As₂Ga₂In₅P₅ in R3m, #160, +0.75% biaxial strain parallel to (0001) by PBEsol → volume 25 Å^3/atom